Simulation summary

Within ωB97X-D3(BJ), gaseous SiH3(CF3)⁻ (doublet, anion of: (trifluoromethyl)silane) (remark: the ion is at best metastable) is found to have a net Hirshfeld charge on the Si atom of -0.12 e, a minimum Hirshfeld atomic charge q(H) of -0.18 e, a most positive Hirshfeld charge on a single H atom of -0.13 e, a Hirshfeld partial charge of the trifluoromethyl (CF₃) ligand of -0.44 e, a Hirshfeld spin density on Si of 0.63 and a lowest integrated spin density on a single H atom (Hirshfeld partitioning) of 0.01.
Within ωB97X-D3(BJ), gaseous SiMe3(CF3) (name: trimethyl(trifluoromethyl)silane) is found to have a net Hirshfeld charge on the Si atom of 0.38 e, a Hirshfeld fragment charge per coordinated methyl group of -0.06 e and a Hirshfeld partial charge of the trifluoromethyl (CF₃) ligand of -0.18 e.
gaseous SiFClI⁻ (singlet, anion of: chlorofluoroiodosilyl radical) was studied in ωB97X-D3(BJ), where its net Hirshfeld charge on the Si atom equals -0.01 e, its net Hirshfeld charge on the F atom equals -0.27 e, its net Hirshfeld charge on the Cl atom equals -0.32 e and its net Hirshfeld charge on the I atom equals -0.40 e.
gaseous SiH(NsBu2) (name: (di-sec-butylamido)hydridosilicon) was studied in ωB97X-D3(BJ), where its net Hirshfeld charge on the Si atom equals 0.12 e, its charge from Hirshfeld population analysis on the lone H bound to the central Si equals -0.11 e and its Hirshfeld charge on the di-sec-butylamido ligand equals -0.01 e.
Within ωB97X-D3(BJ), gaseous SiF4(py)⁻ (doublet, anion of: tetrafluoro(pyridine)silicon) is found to have a net Hirshfeld charge on the Si atom of 0.49 e, a Hirshfeld charge on each F atom of -0.27 e, a Hirshfeld charge on the pyridine ligand of -0.42 e, a Hirshfeld spin density on Si of 0.03, a Hirshfeld ρs per F atom of 0.00 and a Hirshfeld spin population on the pyridine ligand of 0.96.
gaseous SiCl2(OH)⁺ (singlet, cation of: dichloro(hydroxo)silicon) was studied in ωB97X-D3(BJ), where its net Hirshfeld charge on the Si atom equals 0.72 e, its Hirshfeld charge on each Cl atom equals 0.13 e and its OH group charge (Hirshfeld) equals 0.03 e.
gaseous SiF3O⁻ (singlet, anion of: trifluorosiloxy radical) was studied in ωB97X-D3(BJ), where its net Hirshfeld charge on the Si atom equals 0.42 e, its net Hirshfeld charge on the O atom equals -0.63 e and its Hirshfeld charge on each F atom equals -0.26 e.
gaseous SiMe2I2⁻ (doublet, anion of: diiododimethylsilane) was studied in ωB97X-D3(BJ), where its net Hirshfeld charge on the Si atom equals 0.13 e, its Hirshfeld fragment charge per coordinated methyl group equals -0.18 e, its Hirshfeld charge on each I atom equals -0.39 e, its Hirshfeld spin density on Si equals 0.50, its Hirshfeld spin on each CH₃ ligand equals 0.05 and its Hirshfeld ρs per I atom equals 0.20.
Within ωB97X-D3(BJ), gaseous SiH2Et⁺ (singlet, cation of: ethyldihydridosilicon) is found to have a net Hirshfeld charge on the Si atom of 0.64 e, a Hirshfeld charge on each terminal H atom bonded to the central Si of 0.01 e and a q_Hirshfeld(Et) of 0.35 e.
gaseous SiCl(OH)3⁻ (doublet, in loosely held pieces, anion of: chlorotrihydroxysilane) was studied in ωB97X-D3(BJ) (remark: the ion is at best metastable), where its net Hirshfeld charge on the Si atom equals 0.34 e, its net Hirshfeld charge on the Cl atom equals -0.63 e, its Hirshfeld spin density on Si equals 0.73 and its Hirshfeld spin density on Cl equals 0.00.
Within ωB97X-D3(BJ), gaseous Si(OMe)⁺ (singlet, cation of: methoxosilicon) is found to have a net Hirshfeld charge on the Si atom of 0.85 e and a Hirshfeld (stockholder) charge of coordinated methoxide of 0.14 e.
Within ωB97X-D3(BJ), gaseous SiH2(SMe2) (name: (dimethyl sulfide)dihydridosilicon) is found to have a net Hirshfeld charge on the Si atom of -0.09 e, a Hirshfeld charge on each terminal H atom bonded to the central Si of -0.12 e and a Hirshfeld charge on the dimethyl sulfide ligand of 0.32 e.
gaseous SiI(OMe)2⁺ (singlet, cation of: iododimethoxosilicon) was studied in ωB97X-D3(BJ), where its net Hirshfeld charge on the Si atom equals 0.67 e, its net Hirshfeld charge on the I atom equals 0.23 e and its q_Hirshfeld per OCH₃ ligand equals 0.04 e.
gaseous SiH3I⁻ (doublet, anion of: iodosilane) was studied in ωB97X-D3(BJ), where its net Hirshfeld charge on the Si atom equals -0.04 e, its minimum Hirshfeld atomic charge q(H) equals -0.14 e, its most positive Hirshfeld charge on a single H atom equals -0.12 e, its net Hirshfeld charge on the I atom equals -0.58 e, its Hirshfeld spin density on Si equals 0.60 and its lowest integrated spin density on a single H atom (Hirshfeld partitioning) equals 0.02.
Within ωB97X-D3(BJ), gaseous Si(nPr)F3⁻ (doublet, anion of: trifluoro(propyl)silane) (remark: the ion is at best metastable) is found to have a net Hirshfeld charge on the Si atom of 0.16 e, a Hirshfeld charge on the propyl ligand of -0.27 e, a minimum Hirshfeld atomic charge q(F) of -0.30 e, a most positive Hirshfeld charge on a single F atom of -0.28 e, a Hirshfeld spin density on Si of 0.70 and a Hirshfeld spin population on the propyl ligand of 0.07.
gaseous SiH3(NH2) (name: aminosilane) was studied in ωB97X-D3(BJ), where its net Hirshfeld charge on the Si atom equals 0.34 e, its Hirshfeld charge on each terminal H atom bonded to the central Si equals -0.08 e and its net Hirshfeld charge on the amido (NH2) group equals -0.09 e.